Simulation summary

DFT-HSE06 run on CoIr4Zn [P4/mmm], on the lattice of CoPt4Zn finished: magnetic moment per atom = 0.2 μB/atom